According to B3LYP-D4/C-PCM with no outer waters, [Bi(H2PO4)(OH)(H2O)4]+ in water (pentagonal pyramidal, singlet, ligand bound by 1 phosphoryl O, protonated at phosphoryl O ×2; ligand, in any protonation state: phosphate) has an O–H bond length of the H with the most positive partial charge of 0.972 Å, a ZPE of 391.5 kJ/mol and a number of atoms coordinated to Bi of 6.
According to B3LYP-D4/C-PCM with no outer waters, [Pb(NO3)(H2O)4]+ in water (roughly square pyramidal, singlet, ligand bound by 1 O; ligand, in any protonation state: nitrate) has an O–H bond length of the H with the most positive partial charge of 0.972 Å, a ZPE of 293.1 kJ/mol and a number of atoms coordinated to Pb of 5.
According to B3LYP-D4/C-PCM with no outer waters, aqueous [Ba(OH)(H2O)7]⁺ (distorted dodecahedral, singlet) has an O–H bond length of the H with the most positive partial charge of 0.970 Å, a ZPE of 449.1 kJ/mol and a number of atoms coordinated to Ba of 8.
According to B3LYP-D4/C-PCM with no outer waters, [MnCl(OH)(H2O)4]+ in water (octahedral coordination, spin multiplicity 5) has an O–H bond length of the H with the most positive partial charge of 0.972 Å, a ZPE of 296.3 kJ/mol and a number of atoms coordinated to Mn of 6.
According to B3LYP-D4/C-PCM with no outer waters, [Pd(OH)(H2O)3]+ in water (singlet square-planar complex) has an O–H bond length of the H with the most positive partial charge of 0.975 Å, a ZPE of 235.4 kJ/mol and a number of atoms coordinated to Pd of 4.
According to B3LYP-D4/C-PCM with no outer waters, [TiO(C6H4O2)(OH)2]2- in aqueous media (distorted square pyramidal, singlet, ligand bound by 2 phenolic O; ligand, in any protonation state: catecholate) has an O–H bond length of the H with the most positive partial charge of 0.969 Å, a ZPE of 300.0 kJ/mol and a number of atoms coordinated to Ti of 5.
At the B3LYP-D4/C-PCM with no outer waters level, [Ni(NH3)(OH)(H2O)4]+ in water (octahedral coordination, spin triplet) shows an O–H bond length of the H with the most positive partial charge of 0.971 Å, a ZPE of 389.1 kJ/mol and a number of atoms coordinated to Ni of 6.
At the B3LYP-D4/C-PCM with no outer waters level, aqueous [Ti(C2H4NO2)2(OH)2] (distorted octahedral, singlet, ligand bound by 2 amine N and 2 carboxyl O; ligand, in any protonation state: glycinate) shows an O–H bond length of the H with the most positive partial charge of 0.969 Å, a ZPE of 437.8 kJ/mol and a number of atoms coordinated to Ti of 6.
According to B3LYP-D4/C-PCM with no outer waters, [Sn(C6H5O7)(H2O)]− in water (distorted seesaw, singlet, ligand bound by 1 alcohol O and 2 carboxyl O, protonated at carboxyl O; ligand, in any protonation state: citrate) has an O–H bond length of the H with the most positive partial charge of 0.970 Å, a ZPE of 368.7 kJ/mol and a number of atoms coordinated to Sn of 4.
At the B3LYP-D4/C-PCM with no outer waters level, [SbCl5(H2O)](aq) (octahedral, spin multiplicity 1) shows an O–H bond length of the H with the most positive partial charge of 0.977 Å, a ZPE of 81.6 kJ/mol and a number of atoms coordinated to Sb of 6.
According to B3LYP-D4/C-PCM with no outer waters, aqueous [Ti(C6H8N3O2)(OH)3] (distorted octahedral, singlet, ligand bound by 1 amine N, 1 carboxyl O and 1 ring N, protonated at ring N; ligand, in any protonation state: L-histidinate) has an O–H bond length of the H with the most positive partial charge of 0.968 Å, a ZPE of 498.8 kJ/mol and a number of atoms coordinated to Ti of 6.
At the B3LYP-D4/C-PCM with no outer waters level, aqueous [TiO(C2H5NO2)(H2O)4]²⁺ (distorted octahedral, singlet, ligand bound by 1 carboxyl O, protonated at amine N; ligand, in any protonation state: glycinate) shows an O–H bond length of the H with the most positive partial charge of 0.972 Å, a ZPE of 487.2 kJ/mol and a number of atoms coordinated to Ti of 6.
At the B3LYP-D4/C-PCM with no outer waters level, [Ni(C2H4NO2)(OH)(H2O)3](aq) (octahedral, triplet, ligand bound by 1 amine N and 1 carboxyl O; ligand, in any protonation state: glycinate) shows an O–H bond length of the H with the most positive partial charge of 0.971 Å, a ZPE of 409.6 kJ/mol and a number of atoms coordinated to Ni of 6.
According to B3LYP-D4/C-PCM with no outer waters, [NbO(H3SiO4)(OH)2(H2O)2](aq) (distorted octahedral, singlet, ligand bound by 1 O, protonated at O ×3; ligand, in any protonation state: silicate) has an O–H bond length of the H with the most positive partial charge of 0.970 Å, a ZPE of 330.5 kJ/mol and a number of atoms coordinated to Nb of 6.
At the B3LYP-D4/C-PCM with no outer waters level, [Zn(CH2N5)(H2O)5]+ in water (octahedral, singlet, ligand bound by 1 ring N; ligand, in any protonation state: 5-aminotetrazolate) shows an O–H bond length of the H with the most positive partial charge of 0.971 Å, a ZPE of 462.7 kJ/mol and a number of atoms coordinated to Zn of 6.
According to B3LYP-D4/C-PCM with no outer waters, [Fe(CH3N5)(OH)2(H2O)3]+ in water (distorted octahedral, sextet, ligand bound by 1 ring N, protonated at ring N; ligand, in any protonation state: 5-aminotetrazolate) has an O–H bond length of the H with the most positive partial charge of 0.972 Å, a ZPE of 431.6 kJ/mol and a number of atoms coordinated to Fe of 6.
At the B3LYP-D4/C-PCM with no outer waters level, [MoOF2(OH)(H2O)2](aq) (distorted octahedral, S = 1/2) (remark: a structure keeps a stray imaginary mode) shows an O–H bond length of the H with the most positive partial charge of 0.974 Å, a ZPE of 183.5 kJ/mol and a number of atoms coordinated to Mo of 6.
At the B3LYP-D4/C-PCM with no outer waters level, [Ti(H2O)7]⁴⁺ in the aqueous phase (capped trigonal prismatic, singlet) shows an O–H bond length of the H with the most positive partial charge of 0.976 Å, a ZPE of 471.2 kJ/mol and a number of atoms coordinated to Ti of 7.
According to B3LYP-D4/C-PCM with no outer waters, aqueous [Ir(NH3)(H2O)5]⁴⁺ (octahedral, doublet) has an O–H bond length of the H with the most positive partial charge of 0.980 Å, a ZPE of 450.5 kJ/mol and a number of atoms coordinated to Ir of 6.
At the B3LYP-D4/C-PCM with no outer waters level, [In(NH3)4(H2O)2]³⁺(aq) (octahedral, spin multiplicity 1) shows an O–H bond length of the H with the most positive partial charge of 0.972 Å, a ZPE of 530.1 kJ/mol and a number of atoms coordinated to In of 6.
At the B3LYP-D4/C-PCM with no outer waters level, [As(C3H3O4)(OH)2](aq) (trigonal pyramidal, singlet, ligand bound by 1 carboxyl O, protonated at carboxyl O; ligand, in any protonation state: malonate) shows an O–H bond length of the H with the most positive partial charge of 0.974 Å, a ZPE of 242.8 kJ/mol and a number of atoms coordinated to As of 3.
According to B3LYP-D4/C-PCM with no outer waters, aqueous [B(H2PO4)(OH)2] (trigonal planar, singlet, ligand bound by 1 phosphoryl O, protonated at phosphoryl O ×2; ligand, in any protonation state: phosphate) has an O–H bond length of the H with the most positive partial charge of 0.975 Å, a ZPE of 190.2 kJ/mol and a number of atoms coordinated to B of 3.
At the B3LYP-D4/C-PCM with no outer waters level, aqueous [Sr(HPO4)(H2O)7] (square antiprismatic, singlet, ligand bound by 1 phosphoryl O, protonated at phosphoryl O; ligand, in any protonation state: phosphate) shows an O–H bond length of the H with the most positive partial charge of 0.970 Å, a ZPE of 508.7 kJ/mol and a number of atoms coordinated to Sr of 8.
At the B3LYP-D4/C-PCM with no outer waters level, [Al(C6H6NO6)(H2O)2](aq) (octahedral, singlet, ligand bound by 1 amine N and 3 carboxyl O; ligand, in any protonation state: nitrilotriacetate) shows an O–H bond length of the H with the most positive partial charge of 0.973 Å, a ZPE of 486.2 kJ/mol and a number of atoms coordinated to Al of 6.